Computed values

Within r2SCAN+rVV10, a top Zn atom (originally bonded to 5 F) carrying 1 N2H4 on (110) surface of ZnF2 (1.65 nm² slab cell) is found to have a Bader charge of the Zn atom of 1.48 e, a total Bader charge of the ligands of 0.24 e, an outward displacement of the Zn atom of 0.06 Å, a length of the Zn atom's shortest bond to the surface of 2.01 Å and a number of the Zn atom's remaining bonds to the surface of 5.

The band of the antisymmetric Ir-N stretch of NH2 bonded to two Ir (2 modes per cell) at the reacting site after the step N2H4 → NH2* + NH2* (N2H4 dissociates at its N-N bond) on Ir(111) with no preadsorbed species (1.0 nm² per periodic cell) was studied in r2SCAN+rVV10 (remark: such values missed their lab check in r2SCAN+rVV10; the product may have lower forms), where its harmonic wavenumber (intensity-weighted mean) equals 392 cm-1 and its harmonic wavenumber with D in place of H equals 360 cm-1.

substitutional Ni on the W site next to S vacancy in freestanding 2H-WS2 monolayer was studied in r2SCAN+rVV10 (remark: not checked against measurements), where its formation energy when neutral (from fcc Ni, bcc W and α-S) equals 5.74 eV.

Within PBEsol on r2SCAN geometries, Ti_i in a-SiCN:H ([H] = 39 at.%) (in charge state 0, mean value across supercells) (remark: not checked against measurements; the glass is a bond-switching model; a lower path may be missing) is found to have a barrier to migrate 10 Å from its lowest site of 3.46 eV.

A Ga atom (bonded to 4 O; 3.52 Å from the defect) at interstitial H (charge +1; as a hydroxyl; nearest metals Ga at 2.5 Å, Zn at 2.6 Å, In at 3.0 Å, Zn at 3.0 Å and Zn at 3.1 Å) in amorphous In-Ga-Zn oxide (In:Ga:Zn = 1:3:6) was studied in LAK on r2SCAN geometries (remark: such values missed their lab check; a learned potential made the glass), where its quadrupole coupling C_Q of ⁷¹Ga equals -13.8 MHz.

A surface O atom (bonded to 4 Al; 2.6 Å below the adsorbate-free surface's top heavy atom; one of 2 alike) beside reacted GaMe3 (split into C2H6Ga (on O) and CH3 (on Al)) on bare a-Al2O3 surface (coverage 0.90 × 10¹⁴ cm⁻²) was studied in r2SCAN+rVV10 (remark: one small patch, and a learned potential made the glass; other products may be lower), where its shortest bond length O-Al equals 1.83 Å and its longest bond length O-Al equals 2.10 Å.

perovskite BaTiO3 with 6 Ca for Ba and 6 Zr for Ti in 8 formula units (one quasi-random cell, stress-free, space group Cc) was studied in GGA-PBEsol (remark: not checked against measurements), where its highest zone-center optical phonon (40-atom cell, no LO-TO splitting) equals 782 cm-1.

Mo(PF3)6 adsorbed on Si-terminated tetragonal MoSi2(112) precovered with 1.2 N(CH3)2 per nm² (slab cell with a surface area of 1.65 nm²) was studied in r2SCAN+rVV10//rev-vdW-DF2 (remark: the same calculation in rev-vdW-DF2 missed its lab check on clean surfaces), where its adsorption energy (negative if bound) equals -0.73 eV and its change in adsorption energy from the clean surface (positive if weaker) equals -0.09 eV.

a substrate-free ZrO2 film with a thickness of 6 cation layers, cut parallel to the (100) plane of the polar Pca21 crystal (polar c axis, 1×2 surface cell (51 Å²), unpassivated, 2 Y_Zr + 1 V_O per cell, Y in the subsurface (second) cation layer) was studied in r2SCAN+rVV10 (remark: not checked against measurements; the doped film is only metastable), where its mean change on doping in the bond vectors of cation layer 1 (counted from the face near the dopants) equals 0.42 Å, its mean change on doping in the bond vectors of cation layer 2 (counted from the face near the dopants) equals 0.34 Å, its mean change on doping in the bond vectors of cation layer 3 (counted from the face near the dopants) equals 0.12 Å, its mean change on doping in the bond vectors of cation layer 4 (counted from the face near the dopants) equals 0.04 Å, its mean change on doping in the bond vectors of cation layer 5 (counted from the face near the dopants) equals 0.02 Å and its mean change on doping in the bond vectors of cation layer 6 (counted from the face near the dopants) equals 0.01 Å.

Within r2SCAN meta-GGA, an In atom (bonded to 6 O; 3.80 Å from the defect) at interstitial H (charge -1; as H on metal; nearest metals Zn at 1.6 Å, Zn at 1.7 Å, In at 2.9 Å, In at 3.3 Å and Zn at 3.6 Å) in amorphous In-Zn mixed oxide with a molar In-to-Zn ratio of 2:1 (remark: not checked against measurements; a learned potential made the glass; usually not the lowest form at this charge; includes a lasting rearrangement of the glass; without the cell's charged background, about 0.2 eV higher per unit of positive charge; with the core hole its sign may differ) is found to have an initial-state In 1s binding-energy shift (relative to its element's mean in the defect-free film) of -0.20 eV and an initial-state In 1s binding-energy shift (relative to the same atom without the defect) of 0.15 eV.

Within GGA-PBEsol, the band of the rock of CH3 bonded to Si (mixed with the antisymmetric Si-C stretch of CH3 bonded to Si; the lower in wavenumber of 2 such; 2 modes per cell) at the reacting site after the step SiMe3(NMe2) → SiMe3* + NMe2* on bare hexagonal La2O3(0001) (1.2 nm² cell) (remark: not checked against measurements; the product may have lower forms) is found to have an infrared intensity (per cell, field normal to the surface) of 0.8 km/mol.

The reaction Hf* + 4 F* + 2 Hacac(g) → Hf vacancy + HfF2(acac)2(g) + 2 HF(g) at a top Hf atom (originally bonded to 6 F; already out on the surface, 6.3 Å from its lattice site) on fluorinated m-HfO2(-111) with 18.3 F/nm² (reconstructed surface, 1.31 nm² cell) was studied in RPBE//r2SCAN+rVV10 (remark: r2SCAN+rVV10 missed its lab check on which materials etch; the surface has many rebuilt forms, and lower ones may exist; the surface is metastable, as it has a lower form), where its overall reaction energy per atom removed equals 1.08 eV.